Calculated properties

| crystal | space group | system | method | surface energy [J/m2] |
|---|---|---|---|---|
| NbIr | Pmma | (001) surface, ending in Ir over 2 Nb | r²SCAN | 2.54 |